With PBEsol+SOC, we obtain for CaScIrPt in Amm2 (remark: doubtful) an electronic DOS in a window of about ±0.2 eV centered on the Fermi energy of 0.428 states/eV per atom.
With GGA-PBEsol, we obtain for LaOs2 in Fd-3m, #227 (on the lattice of UOs2) an electronic DOS in a window of about ±0.2 eV centered on the Fermi energy of 1.184 states/eV per atom.
Calculations on SrMg6Al2 in P4/mmm, #123 with TM (remark: doubtful) yield an electronic DOS in a window of about ±0.2 eV centered on the Fermi energy of 0.385 states/eV per atom.
With LDA, we obtain for Ag5Au3 in P2/m, #10 an electronic DOS in a window of about ±0.2 eV centered on the Fermi energy of 0.262 states/eV per atom.